First-principles data

* amorphous In-Ga-Zn oxide (In:Ga:Zn = 3:1:1), In atom (bonded to 5 O; 3.90 Å from the defect) at an O vacancy holding two H (charge +2; as one H on metal and a hydroxyl; the missing O was bonded to 2 In and 2 Zn; nearest metals In at 2.0 Å, Zn at 2.2 Å, In at 2.4 Å, Zn at 2.7 Å and Zn at 3.1 Å): DFT-r2SCAN (remark: not checked against measurements; a learned potential made the glass; without the cell's charged background, about 0.2 eV higher per unit of positive charge; with the core hole its sign may differ) In 1s binding energy shift in the initial-state approximation, relative to the In mean in the pristine film 0.25 eV, change in the atom's initial-state In 1s binding energy on introducing the defect 0.17 eV
* amorphous In-Ga mixed oxide with a molar In-to-Ga ratio of 2:1, In atom (bonded to 6 O; 3.71 Å from the defect) at interstitial H (charge -1; as H on metal; nearest metals In at 1.9 Å, In at 2.0 Å, In at 2.4 Å, Ga at 2.7 Å and Ga at 3.2 Å): DFT-r2SCAN (remark: not checked against measurements; a learned potential made the glass; usually not the lowest form at this charge; without the cell's charged background, about 0.2 eV higher per unit of positive charge; with the core hole its sign may differ) In 1s binding energy shift in the initial-state approximation, relative to the In mean in the pristine film -0.41 eV, change in the atom's initial-state In 1s binding energy on introducing the defect -0.08 eV
* InGaZnO₄ in a low-density amorphous state at 5.24 g/cm³, In atom (bonded to 5 O; 3.09 Å from the defect) at interstitial H (charge -1; as H on metal; nearest metals Zn at 1.6 Å, Zn at 2.6 Å, Ga at 2.7 Å, Zn at 3.1 Å and In at 3.1 Å): DFT-r2SCAN (remark: not checked against measurements; a learned potential made the glass; usually not the lowest form at this charge; without the cell's charged background, about 0.2 eV higher per unit of positive charge; with the core hole its sign may differ) In 1s binding energy shift in the initial-state approximation, relative to the In mean in the pristine film -0.28 eV, change in the atom's initial-state In 1s binding energy on introducing the defect -0.05 eV
* a-In–Ga–Zn–O with cation ratio In:Ga:Zn = 2:1:3, In atom (bonded to 6 O; 2.54 Å from the defect) at interstitial H (charge -1; as a hydroxyl; nearest metals Ga at 2.4 Å, Zn at 2.5 Å, Zn at 2.5 Å, In at 2.5 Å and Zn at 2.6 Å): DFT-r2SCAN (remark: not checked against measurements; a learned potential made the glass; it may ionize in a larger cell; metals trap two of the electrons, and in HSE06 such forms are almost never as stable as charge +1; includes a lasting rearrangement of the glass; without the cell's charged background, about 0.2 eV higher per unit of positive charge; with the core hole its sign may differ) In 1s binding energy shift in the initial-state approximation, relative to the In mean in the pristine film -0.19 eV, change in the atom's initial-state In 1s binding energy on introducing the defect -0.20 eV
* a-In–Ga–Zn–O with cation ratio In:Ga:Zn = 2:1:1, In atom (bonded to 6 O; 3.76 Å from the defect) at an O vacancy holding one H (charge +1; as H on metal; the missing O was bonded to 1 In, 1 Ga and 1 Zn; nearest metals Zn at 1.7 Å, In at 2.1 Å, Ga at 2.5 Å, Ga at 3.0 Å and Zn at 3.6 Å): DFT-r2SCAN (remark: not checked against measurements; a learned potential made the glass; includes a lasting rearrangement of the glass; without the cell's charged background, about 0.2 eV higher per unit of positive charge; with the core hole its sign may differ) In 1s binding energy shift in the initial-state approximation, relative to the In mean in the pristine film 0.11 eV, change in the atom's initial-state In 1s binding energy on introducing the defect 0.27 eV
* a-In–Ga–Zn–O with cation ratio In:Ga:Zn = 3:1:2, In atom (bonded to 5 O; 3.79 Å from the defect) at an O vacancy (charge +2; the missing O was bonded to 3 In and 1 Zn; nearest metals Zn at 1.9 Å, In at 1.9 Å, In at 2.6 Å, In at 2.9 Å and In at 3.0 Å): DFT-r2SCAN (remark: not checked against measurements; a learned potential made the glass; without the cell's charged background, about 0.2 eV higher per unit of positive charge; with the core hole its sign may differ) In 1s binding energy shift in the initial-state approximation, relative to the In mean in the pristine film 0.37 eV, change in the atom's initial-state In 1s binding energy on introducing the defect 0.14 eV
* amorphous In-Ga mixed oxide with a molar In-to-Ga ratio of 1:1, In atom (bonded to 6 O; 2.57 Å from the defect) at interstitial H (charge -1; as a hydroxyl; nearest metals Ga at 2.5 Å, In at 2.6 Å, In at 2.8 Å, In at 2.9 Å and In at 3.0 Å): DFT-r2SCAN (remark: not checked against measurements; a learned potential made the glass; metals trap two of the electrons, and in HSE06 such forms are almost never as stable as charge +1; includes a lasting rearrangement of the glass; without the cell's charged background, about 0.2 eV higher per unit of positive charge; with the core hole its sign may differ) In 1s binding energy shift in the initial-state approximation, relative to the In mean in the pristine film -0.44 eV, change in the atom's initial-state In 1s binding energy on introducing the defect -0.12 eV
* amorphous In-Ga-Zn oxide (In:Ga:Zn = 4:1:1), In atom (neighbours O at 2.11, 2.15, 2.17, 2.21 and 2.27 Å; nearest metal Ga at 3.29 Å; 2.17 Å from the defect) at an O vacancy (charge +2; the missing O was bonded to 3 In and 1 Ga; nearest metals In at 2.2 Å, Ga at 2.2 Å, In at 2.4 Å, In at 2.7 Å and Zn at 3.0 Å): DFT-r2SCAN (remark: not checked against measurements; a learned potential made the glass; includes a lasting rearrangement of the glass; without the cell's charged background, about 0.2 eV higher per unit of positive charge; with the core hole its sign may differ) In 1s binding energy shift in the initial-state approximation, relative to the In mean in the pristine film 0.90 eV, change in the atom's initial-state In 1s binding energy on introducing the defect 0.52 eV
* amorphous In-Ga-Zn oxide (In:Ga:Zn = 10:1:1), In atom (bonded to 6 O; 2.76 Å from the defect) at interstitial H (charge -1; as H on metal; nearest metals In at 1.8 Å, In at 2.1 Å, In at 2.8 Å, In at 2.8 Å and In at 2.8 Å): DFT-r2SCAN (remark: not checked against measurements; a learned potential made the glass; usually not the lowest form at this charge; without the cell's charged background, about 0.2 eV higher per unit of positive charge; with the core hole its sign may differ) In 1s binding energy shift in the initial-state approximation, relative to the In mean in the pristine film -0.36 eV, change in the atom's initial-state In 1s binding energy on introducing the defect 0.19 eV
* amorphous In-Zn oxide (In:Zn = 1:2), In atom (bonded to 4 O and 1 H; to 5 O without the defect; 2.25 Å from the defect) at interstitial H (charge -1; as H on metal; nearest metals Zn at 1.6 Å, In at 2.3 Å, In at 2.5 Å, Zn at 2.8 Å and In at 3.1 Å): DFT-r2SCAN (remark: not checked against measurements; a learned potential made the glass; the structure isn't a minimum in HSE06; usually not the lowest form at this charge; includes a lasting rearrangement of the glass; without the cell's charged background, about 0.2 eV higher per unit of positive charge; with the core hole its sign may differ) In 1s binding energy shift in the initial-state approximation, relative to the In mean in the pristine film -0.13 eV, change in the atom's initial-state In 1s binding energy on introducing the defect 0.09 eV
* a-In–Ga–Zn–O with cation ratio In:Ga:Zn = 1:1:2, In atom (bonded to 5 O; 3.28 Å from the defect) at interstitial H (charge -1; as H on metal; nearest metals Zn at 1.7 Å, Ga at 1.7 Å, Zn at 2.9 Å, Zn at 3.0 Å and In at 3.3 Å): DFT-r2SCAN (remark: not checked against measurements; a learned potential made the glass; usually not the lowest form at this charge; includes a lasting rearrangement of the glass; without the cell's charged background, about 0.2 eV higher per unit of positive charge; with the core hole its sign may differ) In 1s binding energy shift in the initial-state approximation, relative to the In mean in the pristine film -0.04 eV, change in the atom's initial-state In 1s binding energy on introducing the defect -0.31 eV
* a-In–Ga–Zn–O with cation ratio In:Ga:Zn = 2:2:1, In atom (bonded to 6 O; 3.73 Å from the defect) at interstitial H (charge -1; as H on metal; nearest metals Ga at 1.7 Å, Zn at 1.7 Å, In at 3.0 Å, Ga at 3.0 Å and In at 3.2 Å): DFT-r2SCAN (remark: not checked against measurements; a learned potential made the glass; usually not the lowest form at this charge; includes a lasting rearrangement of the glass; without the cell's charged background, about 0.2 eV higher per unit of positive charge; with the core hole its sign may differ) In 1s binding energy shift in the initial-state approximation, relative to the In mean in the pristine film 0.20 eV, change in the atom's initial-state In 1s binding energy on introducing the defect -0.31 eV
* amorphous In-Ga mixed oxide with a molar In-to-Ga ratio of 3:1, In atom (bonded to 5 O and 1 H; to 5 O without the defect; 1.92 Å from the defect) at interstitial H (charge -1; as H on metal; nearest metals In at 1.8 Å, In at 1.9 Å, Ga at 2.8 Å, Ga at 3.2 Å and In at 3.5 Å): DFT-r2SCAN (remark: not checked against measurements; a learned potential made the glass; usually not the lowest form at this charge; without the cell's charged background, about 0.2 eV higher per unit of positive charge; with the core hole its sign may differ) In 1s binding energy shift in the initial-state approximation, relative to the In mean in the pristine film 0.13 eV, change in the atom's initial-state In 1s binding energy on introducing the defect -0.11 eV
* amorphous In-Ga-Zn oxide (In:Ga:Zn = 4:2:3), In atom (neighbours O at 2.10, 2.13, 2.21, 2.21, 2.23 and 2.36 Å; nearest metal Zn at 2.98 Å), defect-free, quenched sample 4: DFT-r2SCAN (remark: not checked against measurements; a learned potential made the glass) In 1s binding energy shift in the initial-state approximation, relative to the In mean in the pristine film 0.03 eV
* a-In–Ga–Zn–O with cation ratio In:Ga:Zn = 3:2:1, In atom (bonded to 5 O; to 6 O without the defect; 2.49 Å from the defect) at interstitial H (charge -1; as H on metal; nearest metals Ga at 1.6 Å, In at 2.5 Å, In at 2.7 Å, Ga at 3.2 Å and Ga at 3.3 Å): DFT-r2SCAN (remark: not checked against measurements; a learned potential made the glass; usually not the lowest form at this charge; includes a lasting rearrangement of the glass; without the cell's charged background, about 0.2 eV higher per unit of positive charge; with the core hole its sign may differ) In 1s binding energy shift in the initial-state approximation, relative to the In mean in the pristine film 0.21 eV, change in the atom's initial-state In 1s binding energy on introducing the defect 0.21 eV
* a-In–Ga–Zn–O with cation ratio In:Ga:Zn = 1:2:1, In atom (bonded to 5 O; 1.80 Å from the defect) at an O vacancy (charge +2; the missing O was bonded to 1 In and 2 Ga; nearest metals In at 1.8 Å, Ga at 1.9 Å, Ga at 2.2 Å, Ga at 3.5 Å and Zn at 3.7 Å): DFT-r2SCAN (remark: not checked against measurements; a learned potential made the glass; includes a lasting rearrangement of the glass; without the cell's charged background, about 0.2 eV higher per unit of positive charge; with the core hole its sign may differ) In 1s binding energy shift in the initial-state approximation, relative to the In mean in the pristine film 0.07 eV, change in the atom's initial-state In 1s binding energy on introducing the defect 0.02 eV
* a-In–Ga–Zn–O with cation ratio In:Ga:Zn = 5:1:3, In atom (neighbours O at 2.15, 2.15, 2.17, 2.21, 2.22 and 2.44 Å; nearest metal In at 3.24 Å; 2.68 Å from the defect) at interstitial H (charge +1; as a hydroxyl; nearest metals Zn at 2.3 Å, In at 2.6 Å, In at 2.7 Å, In at 2.7 Å and Zn at 3.0 Å): DFT-r2SCAN (remark: not checked against measurements; a learned potential made the glass; without the cell's charged background, about 0.2 eV higher per unit of positive charge; with the core hole its sign may differ) In 1s binding energy shift in the initial-state approximation, relative to the In mean in the pristine film 0.30 eV, change in the atom's initial-state In 1s binding energy on introducing the defect 0.45 eV
* amorphous In-Ga-Zn oxide (In:Ga:Zn = 2:1:2), In atom (bonded to 5 O; 2.52 Å from the defect) at an O vacancy holding one H (charge -1; as H on metal; the missing O was bonded to 1 In, 1 Ga and 2 Zn; nearest metals Ga at 1.5 Å, In at 1.9 Å, Zn at 2.2 Å, In at 3.0 Å and In at 3.6 Å): DFT-r2SCAN (remark: not checked against measurements; a learned potential made the glass; metals trap two of the electrons, and in HSE06 such forms are almost never as stable as charge +1; without the cell's charged background, about 0.2 eV higher per unit of positive charge; with the core hole its sign may differ) In 1s binding energy shift in the initial-state approximation, relative to the In mean in the pristine film 0.29 eV, change in the atom's initial-state In 1s binding energy on introducing the defect 0.08 eV
* a-In–Ga–Zn–O with cation ratio In:Ga:Zn = 1:1:4, In atom (neighbours O at 2.12, 2.13, 2.15, 2.22 and 2.46 Å; nearest metal Zn at 2.98 Å), defect-free, quenched sample 1: DFT-r2SCAN (remark: not checked against measurements; a learned potential made the glass) In 1s binding energy shift in the initial-state approximation, relative to the In mean in the pristine film 0.41 eV
* amorphous In-Zn mixed oxide with a molar In-to-Zn ratio of 1:1, In atom (bonded to 6 O; 3.66 Å from the defect) at an O vacancy (charge +2; the missing O was bonded to 4 In; nearest metals In at 2.3 Å, In at 2.3 Å, In at 2.3 Å, In at 2.5 Å and In at 3.3 Å): DFT-r2SCAN (remark: not checked against measurements; a learned potential made the glass; the structure isn't a minimum in HSE06; includes a lasting rearrangement of the glass; without the cell's charged background, about 0.2 eV higher per unit of positive charge; with the core hole its sign may differ) In 1s binding energy shift in the initial-state approximation, relative to the In mean in the pristine film 0.06 eV, change in the atom's initial-state In 1s binding energy on introducing the defect 0.03 eV
* amorphous In-Zn oxide (In:Zn = 2:1), In atom (bonded to 5 O; to 6 O without the defect; 3.35 Å from the defect) at interstitial H (charge -1; as a hydroxyl; nearest metals In at 2.5 Å, In at 2.8 Å, In at 2.8 Å, In at 3.1 Å and In at 3.4 Å): DFT-r2SCAN (remark: not checked against measurements; a learned potential made the glass; metals trap two of the electrons, and in HSE06 such forms are almost never as stable as charge +1; includes a lasting rearrangement of the glass; without the cell's charged background, about 0.2 eV higher per unit of positive charge; with the core hole its sign may differ) In 1s binding energy shift in the initial-state approximation, relative to the In mean in the pristine film -0.05 eV, change in the atom's initial-state In 1s binding energy on introducing the defect 0.34 eV
* amorphous In-Zn oxide (In:Zn = 1:5), In atom (bonded to 5 O; 3.42 Å from the defect) at an O vacancy holding one H (charge -1; as H on metal; the missing O was bonded to 4 Zn; nearest metals Zn at 1.8 Å, Zn at 1.9 Å, Zn at 2.1 Å, Zn at 2.7 Å and Zn at 3.1 Å): DFT-r2SCAN (remark: not checked against measurements; a learned potential made the glass; it may ionize in a larger cell; metals trap two of the electrons, and in HSE06 such forms are almost never as stable as charge +1; without the cell's charged background, about 0.2 eV higher per unit of positive charge; with the core hole its sign may differ) In 1s binding energy shift in the initial-state approximation, relative to the In mean in the pristine film 0.06 eV, change in the atom's initial-state In 1s binding energy on introducing the defect -0.21 eV
* amorphous In-Ga-Zn oxide (In:Ga:Zn = 5:1:6), In atom (bonded to 5 O; 2.72 Å from the defect) at an O vacancy (charge +2; the missing O was bonded to 2 In and 2 Zn; nearest metals Zn at 2.0 Å, Zn at 2.4 Å, In at 2.4 Å, In at 2.7 Å and Zn at 3.0 Å): DFT-r2SCAN (remark: not checked against measurements; a learned potential made the glass; without the cell's charged background, about 0.2 eV higher per unit of positive charge; with the core hole its sign may differ) In 1s binding energy shift in the initial-state approximation, relative to the In mean in the pristine film 0.35 eV, change in the atom's initial-state In 1s binding energy on introducing the defect 0.18 eV